First-principles data

crystal	space group	functional	result
rhombohedral La2SeCl2	R-3m, rhombohedral	r2SCAN+rVV10	states at the Fermi level per eV per atom of its element (La 5d) 0.79; states at the Fermi level per eV per atom of its element (La 4f) 0.21; states at the Fermi level per eV per atom of its element (Se 4p) 0.038; states at the Fermi level per eV per atom of its element (Cl 3p) 0.029
tetragonal MgLaGeSi	I41/amd, tetragonal	r²SCAN	states at the Fermi level per eV per atom of its element (La 5d) 0.30; states at the Fermi level per eV per atom of its element (La 4f) 0.080; states at the Fermi level per eV per atom of its element (Ge 4s) 0.016; states at the Fermi level per eV per atom of its element (Ge 4p) 0.15; states at the Fermi level per eV per atom of its element (Si 3p) 0.16
orthorhombic Al2AgBa	Cmcm, orthorhombic	r²SCAN	states at the Fermi level per eV per atom of its element (Ba 5d) 0.64; states at the Fermi level per eV per atom of its element (Ag 4d) 0.064; states at the Fermi level per eV per atom of its element (Al 3p) 0.46
La2Pt6Sn	C2/m	r²SCAN	states at the Fermi level per eV per atom of its element (La 5d) 0.32; states at the Fermi level per eV per atom of its element (La 4f) 0.045; states at the Fermi level per eV per atom of its element (Pt 5d) 0.26; states at the Fermi level per eV per atom of its element (Sn 5s) 0.11; states at the Fermi level per eV per atom of its element (Sn 5p) 0.39
tetragonal Sn4PtPd15	P4/mmm, tetragonal	r²SCAN	states at the Fermi level per eV per atom of its element (Pd 4d) 0.35; states at the Fermi level per eV per atom of its element (Pt 5d) 0.66; states at the Fermi level per eV per atom of its element (Sn 5s) 0.041; states at the Fermi level per eV per atom of its element (Sn 5p) 0.14
tetragonal Pt2HfSc2	P4/mbm, tetragonal	r²SCAN	states at the Fermi level per eV per atom of its element (Sc 3d) 0.92; states at the Fermi level per eV per atom of its element (Hf 5d) 1.36; states at the Fermi level per eV per atom of its element (Pt 5d) 0.17
Sc4RhAgGa2	R-3m	r²SCAN	states at the Fermi level per eV per atom of its element (Sc 3d) 0.62; states at the Fermi level per eV per atom of its element (Rh 4d) 0.55; states at the Fermi level per eV per atom of its element (Ag 4d) 0.098; states at the Fermi level per eV per atom of its element (Ga 4s) 0.026; states at the Fermi level per eV per atom of its element (Ga 4p) 0.41
cubic V2CuS4	Fd-3m, cubic	r²SCAN	states at the Fermi level per eV per atom of its element (Cu 3d) 0.22; states at the Fermi level per eV per atom of its element (V 3d) 1.27; states at the Fermi level per eV per atom of its element (S 3p) 0.22
rhombohedral Zn3Sr2Ba2	R-3m, rhombohedral	r²SCAN	states at the Fermi level per eV per atom of its element (Ba 5d) 1.22; states at the Fermi level per eV per atom of its element (Sr 4d) 0.86; states at the Fermi level per eV per atom of its element (Zn 3d) 0.006
monoclinic Sn2AuTi8	C2/m, monoclinic	r²SCAN	states at the Fermi level per eV per atom of its element (Ti 3d) 0.80; states at the Fermi level per eV per atom of its element (Au 5d) 0.067; states at the Fermi level per eV per atom of its element (Sn 5s) 0.016; states at the Fermi level per eV per atom of its element (Sn 5p) 0.11
trigonal In2Cu3NiHf2	P3m1, trigonal	r²SCAN	states at the Fermi level per eV per atom of its element (Hf 5d) 0.64; states at the Fermi level per eV per atom of its element (Ni 3d) 0.41; states at the Fermi level per eV per atom of its element (Cu 3d) 0.087; states at the Fermi level per eV per atom of its element (In 5s) 0.011; states at the Fermi level per eV per atom of its element (In 5p) 0.26
monoclinic Ni4Y11Ge6	C2/m, monoclinic	r²SCAN	states at the Fermi level per eV per atom of its element (Y 4d) 0.58; states at the Fermi level per eV per atom of its element (Ni 3d) 0.66; states at the Fermi level per eV per atom of its element (Ge 4s) 0.009; states at the Fermi level per eV per atom of its element (Ge 4p) 0.30
tetragonal SnCuAg2S4	I-4, tetragonal	r²SCAN	states at the Fermi level per eV per atom of its element (Ag 4d) 0.41; states at the Fermi level per eV per atom of its element (Cu 3d) 1.12; states at the Fermi level per eV per atom of its element (Sn 5s) 0.010; states at the Fermi level per eV per atom of its element (Sn 5p) 0.046; states at the Fermi level per eV per atom of its element (S 3p) 0.76
hexagonal Ni3Mg2As	P63/mmc, hexagonal	r²SCAN	states at the Fermi level per eV per atom of its element (Ni 3d) 0.43; states at the Fermi level per eV per atom of its element (As 4s) 0.015; states at the Fermi level per eV per atom of its element (As 4p) 0.38
tetragonal Zn2PdMg3	P4/mmm, tetragonal	r²SCAN	states at the Fermi level per eV per atom of its element (Pd 4d) 0.11; states at the Fermi level per eV per atom of its element (Zn 3d) 0.004
orthorhombic Sc3YAs4	Cmmm, orthorhombic	r²SCAN	states at the Fermi level per eV per atom of its element (Y 4d) 0.12; states at the Fermi level per eV per atom of its element (Sc 3d) 0.13; states at the Fermi level per eV per atom of its element (As 4s) 0.00; states at the Fermi level per eV per atom of its element (As 4p) 0.075